{"formula": "diamond cubic silicon", "case": "Au_{Si}-Hᵢ pair, charge -1, spin 1/2, about C1 symmetry, nucleus: Au with 1 H at 1.62 Å and 4 Si at 2.39 to 2.45 Å, part of the defect, 2.45 Å from the atom with the most spin", "xc": "PBEsol on HSE06 geometries", "integrated spin magnetization in the atom's Voronoi volume [electrons]": 0.136}
{"formula": "F dopant at the O site of amorphous Ga-Zn-O with cation ratio Ga:Zn = 1:1", "case": "at an O site originally bonded to Ga at 1.80 Å, Zn at 1.85 Å, Zn at 1.96 Å, Fermi level at the conduction band minimum, against ½F2 and ½O2", "xc": "HISS", "remark": "a learned potential made the glass; not checked against measurements; one site in one model; includes a lasting rearrangement of the glass", "formation energy in charge state +1 [eV]": 0.31}
{"formula": "one tin atom incorporated in MnP-type RhSi at the rhodium lattice site 0.5 Å below the (011) surface terminated by silicon", "case": "axes b < a < c, Sn relaxes off the site", "xc": "RPBE on rescaled rev-vdW-DF2 geometries", "remark": "the same calculation in rev-vdW-DF2 missed its lab check on pure metals; reference state: a whole plane shifted sideways, so it may depend on the slab's size", "energy change on moving the impurity to this site from an equivalent site 3.3 Å below the surface [eV]": -1.58}
{"formula": "F-for-O substitution at a (11-20)-plane 180° domain wall in the R3c phase of LiNbO₃", "case": "the Y wall, charge +1, defect at (0.25, 0.625, 0.875) of the non-polar parent's rhombohedral cell, one defect per 82 Å² of wall", "xc": "r2SCAN+rVV10", "minimum F bond length at the lowest-energy domain-wall site [angstrom]": 1.95, "Bader partial charge of the fluorine atom at its most favorable site at the domain wall [e]": -0.82, "shortest fluorine bond in the energetically preferred domain [angstrom]": 2.02, "QTAIM (Bader) net charge of F in its favored domain [e]": -0.82}
{"formula": "bixbyite indium(III) oxide", "sg": "Ia-3", "case": "Hf_{In}, charge +1, on the In site with 6 O at 2.13 to 2.23 Å, atom: O with 1 Hf at 2.08 Å and 3 In at 2.19 to 2.30 Å, 2.1 Å from the defect", "xc": "HSE06 ΔSCF on r2SCAN geometries", "remark": "such values missed their lab check", "O 1s binding energy shift with respect to the pristine bulk [eV]": 0.62}
{"formula": "slab model of the tetragonal Hf₀.₅Zr₀.₅O₂ (100) surface (P42/nmc, free-standing, 8 cation layers)", "case": "indexed on a 3.6 × 3.6 × 5.2 Å cell, Hf and Zr in alternate planes, with 4 H2O taken up on each face per 37 Å² cell", "xc": "one-shot HSE06 on r2SCAN+rVV10 orbitals and geometries", "remark": "not checked against measurements; some molecules are loosely bound and turn easily; sensitive to the arrangement of H; the k-mesh can miss a band edge", "electron affinity E_vac − E_C (bulk E_C, avg. of both faces) [eV]": 2.06}
{"formula": "triclinic Ge₄Se₃S", "sg": "P-1", "case": "Cᵢ, an ordered alloy, in the growth that favours it most, with chemical potentials relative to the elements of 0 eV for C", "xc": "r2SCAN+rVV10 with HSE06 band edges", "remark": "a lower state may be missing; the defect may not keep this charge in a larger cell; not checked against measurements", "defect formation energy of the +3 charge state for E_F at the valence band edge [eV]": 3.89}
{"formula": "vacuum-separated ZrO₂ (001) slab containing 6 cation planes and constructed from the non-centrosymmetric orthorhombic structure (space group Pca2_1)", "case": "polar axis c, with 4 H2O taken up on each face per 27 Å² cell, faces named by its polarization as cut", "xc": "one-shot HSE06 on r2SCAN+rVV10 orbitals and geometries", "remark": "not checked against measurements; the film left that phase as it relaxed, and what it became depends on the search; some molecules are loosely bound and turn easily; sensitive to the arrangement of H; the k-mesh can miss a band edge", "ionisation energy of the positively polarised face [eV]": 6.14, "IP (P⁻ surface) [eV]": 7.65, "E_ea (positively polarised face) [eV]": 1.00, "electron affinity of the negative polar surface [eV]": 2.51, "computed E_g (counting any surface states) [eV]": 5.1}
{"formula": "gas-phase ion-pair formation e⁻ + Ru(CO)3(tBu-dad) → Ru(CO)3⁻ + tBu-dad⁺ + e⁻", "case": "tBu-dad: 1,4-di-tert-butyl-1,4-diazabutadiene", "xc": "PBE0-D3(BJ)//ωB97X-D3(BJ)", "remark": "not checked against measurements", "0 K thermochemical limit for the reaction [eV]": 9.06}
{"formula": "(0001) surface of β-Si₃N₄ with NH₂ and NH coverages of 6.0 and 6.0 nm⁻²", "case": "C atom (in C5H15N2Si; bonded to 3 H and N; one of 4 alike) of the adsorbed product of the step N-H* + SiMe2(NMe2)2 → N-SiMe(NMe2)2* + CH4, coverage 0.67 per nm²", "xc": "r2SCAN ΔSCF on r2SCAN+rVV10 geometries", "remark": "its lab check passed, but had no case like this; the product may have lower forms", "carbon 1s ionisation energy referred to the adsorbate-free surface's vacuum level after calibration against a single measured line [eV]": 289.83}
{"formula": "alpha-quartz SiO2", "sg": "P3221", "case": "Mg migration by the interstitial mechanism, path: the lowest for long-range travel along one line, charge +2", "xc": "r2SCAN", "remark": "not checked against measurements", "activation energy for migration [eV]": 0.11, "pressure derivative of the migration barrier, dE_m/dP [Å³]": 0.8, "∂E_m/∂ε_biax in the (001) plane, tensile strain positive [meV/%]": 13, "minimum strain derivative of the migration barrier over orientations, uniaxial stress along [100] (tensile strain positive) [meV/%]": -10, "largest (most positive) strain coefficient of the migration energy among orientations, under uniaxial tension along [100] [meV/%]": 17}
{"formula": "the fourth transition state in the aqueous cleavage of the Si-N bond of Si(SiH3)(NH2)2-NHSiH3 (a cluster model of silicon-rich nitride) by HF with H3O⁺", "case": "3 further explicit waters, etchant at 1 mol/L, its parts already together, associative path; at this point: 2 H transfers", "xc": "ωB97M-V/SMD//B3LYP-D4", "Si-N Wiberg bond order (bond to the leaving group)": 0.58, "IAO charge on the central Si atom [e]": 1.46, "IAO charge on the leaving N [e]": -1.11}
{"formula": "Re(0001) with 5.7 Cl/nm² on the terrace", "case": "etch step *ReCl4 + *Cl → ReCl5(g) (the Re is an adatom, and takes Cl from the terrace), 1.05 nm² cell", "xc": "rev-vdW-DF2//r2SCAN+rVV10", "remark": "not checked against measurements; a structure isn't fully relaxed; the saddle may be that of another motion", "reverse activation barrier relative to the adsorbed products [eV]": 0.19}
{"formula": "3C-silicon carbide", "sg": "F-43m", "case": "Va_{C}-Va_{Si} pair, 3C polytype, charge +1, spin 3/2, about C3v symmetry, nucleus: Si with 4 C at 1.88 to 1.89 Å, 4.61 Å from the atom with the most spin, mean of 3 alike", "xc": "HSE06", "remark": "a state with opposed spins is lower; not HSE06's ground state", "integrated spin magnetization in the atom's Voronoi volume [electrons]": 0.007, "PAW-sphere s spin population of the atom [electrons]": 0.001, "atomic p spin population ρ_p (PAW sphere) [electrons]": 0.003, "atomic d spin population ρ_d (PAW sphere) [electrons]": 0.001}
{"formula": "tetragonal P4mm BaTiO₃(001) slab between two TiC(001) contacts held at the same potential", "case": "17 cation planes thick, ending in TiO2, rock-salt TiC strained to fit the film, abrupt single-domain model, at the interface that the polarization points toward", "xc": "r2SCAN+rVV10", "remark": "not checked against measurements; the electrode is strained by up to 8.2%", "Ti(film)–C(electrode) contacts per unit interface area [per nm²]": 6.4, "minimum distance between Ti in the film and C in the electrode [angstrom]": 2.05, "mean contact distance d(Ti_film–C_electrode) [angstrom]": 2.05, "O(film)–Ti(electrode) contacts per unit interface area [per nm²]": 12.7, "minimum distance between O in the film and Ti in the electrode [angstrom]": 2.14, "mean contact distance d(O_film–Ti_electrode) [angstrom]": 2.14}
{"formula": "wurtzite ZnO doped with 4.17% Sr on the cation sites", "case": "stress-free, one quasi-random Zn46Sr2O48 cell", "xc": "r2SCAN+rVV10", "remark": "not checked against measurements", "lattice parameter a [angstrom]": 3.254, "c-axis length [angstrom]": 5.223}